DFT results

Calculations on the reaction O-H* + MoCl5 → O-MoCl4* + HCl on α-cristobalite SiO2(101) with 4.9 single silanols per nm² (1.63 nm² cell, gas at 10 Pa) with transition-state theory on r²SCAN+rVV10 (remark: not checked against measurements) yield a Arrhenius activation energy of desorption of the gaseous product (250 °C) of 0.43 eV, a log10 of the prefactor of desorption of the gaseous product in s⁻¹ (250 °C) of 16.8 and a log10 of the rate constant of desorption of the gaseous product in s⁻¹ (250 °C) of 12.6.